At the PBEsol+DMFT level, cubic VKCs2Br6 in No. 225 (on the lattice of Cs2KVCl6) shows a largest lasting magnetic moment of any d shell in the paramagnetic regime of 2.042 μB and a maximum instantaneous local moment of a d shell of 2.292 μB.
According to PBEsol+DMFT, trigonal Sn3V2S6Se4 in No. 156 (+1% uniaxial strain along [11-20]) has a largest lasting magnetic moment of any d shell in the paramagnetic regime of 1.023 μB, a maximum instantaneous local moment of a d shell of 1.971 μB and a quasiparticle mass enhancement of 1.998.
At the PBEsol+DMFT level, hexagonal Fe6MnGe6 in No. 191 shows a largest lasting magnetic moment of any d shell in the paramagnetic regime of 3.648 μB and a maximum instantaneous local moment of a d shell of 3.772 μB.
At the PBEsol+DMFT level, rhombohedral Cr3Se4 in No. 148 shows a largest lasting magnetic moment of any d shell in the paramagnetic regime of 0.404 μB, a maximum instantaneous local moment of a d shell of 1.992 μB and a quasiparticle mass enhancement of 1.395.
According to PBEsol+DMFT, rhombohedral Ni5Fe3 in No. 166 (at 2.5 GPa) has a largest lasting magnetic moment of any d shell in the paramagnetic regime of 2.018 μB and a maximum instantaneous local moment of a d shell of 2.477 μB.
At the PBEsol+DMFT level, tetragonal Ga5CoLu in No. 123 (-1.6% uniaxial strain along [110]) shows a largest lasting magnetic moment of any d shell in the paramagnetic regime of 0.065 μB, a maximum instantaneous local moment of a d shell of 1.347 μB and a quasiparticle mass enhancement of 1.099.
According to PBEsol+DMFT, double perovskite RuLuBa2O6 (started as Fm-3m) has a largest lasting magnetic moment of any d shell in the paramagnetic regime of 2.349 μB and a maximum instantaneous local moment of a d shell of 2.665 μB.
At the PBEsol+DMFT level, SrMoS3 in Pm-3m (at 6 GPa) shows a largest lasting magnetic moment of any d shell in the paramagnetic regime of 0.359 μB, a maximum instantaneous local moment of a d shell of 1.807 μB and a quasiparticle mass enhancement of 1.228.
At the PBEsol+DMFT level, trigonal PdFe2 in No. 164 shows a largest lasting magnetic moment of any d shell in the paramagnetic regime of 2.692 μB and a maximum instantaneous local moment of a d shell of 2.848 μB.
According to PBEsol+DMFT, MgSc2TiO in P4/mmm has a largest lasting magnetic moment of any d shell in the paramagnetic regime of 0.352 μB, a maximum instantaneous local moment of a d shell of 1.719 μB and a quasiparticle mass enhancement of 1.202.
At the PBEsol+DMFT level, LaMnPtGe2 in I-4m2 (-3% biaxial strain in the (001) plane, other dimensions held) shows a largest lasting magnetic moment of any d shell in the paramagnetic regime of 3.029 μB and a maximum instantaneous local moment of a d shell of 3.297 μB.
According to PBEsol+DMFT, tetragonal Ni6CrAs in No. 123 (on the lattice of CrNi6Sb) has a largest lasting magnetic moment of any d shell in the paramagnetic regime of 3.332 μB and a maximum instantaneous local moment of a d shell of 3.635 μB.
At the PBEsol+DMFT level, hexagonal MoBaSe3 in No. 194 (at 1 GPa) shows a largest lasting magnetic moment of any d shell in the paramagnetic regime of 1.268 μB, a maximum instantaneous local moment of a d shell of 2.102 μB and a quasiparticle mass enhancement of 2.767.
At the PBEsol+DMFT level, cubic Ga4ZnMnO8 in No. 216 (+1% biaxial strain in the (111) plane) shows a largest lasting magnetic moment of any d shell in the paramagnetic regime of 4.837 μB and a maximum instantaneous local moment of a d shell of 4.853 μB.
At the PBEsol+DMFT level, hexagonal Sn8Co in No. 189 shows a largest lasting magnetic moment of any d shell in the paramagnetic regime of 0.156 μB, a maximum instantaneous local moment of a d shell of 1.385 μB and a quasiparticle mass enhancement of 1.105.
At the PBEsol+DMFT level, cubic GaNiRuLi in No. 216 shows a largest lasting magnetic moment of any d shell in the paramagnetic regime of 0.188 μB, a maximum instantaneous local moment of a d shell of 1.441 μB and a quasiparticle mass enhancement of 1.338.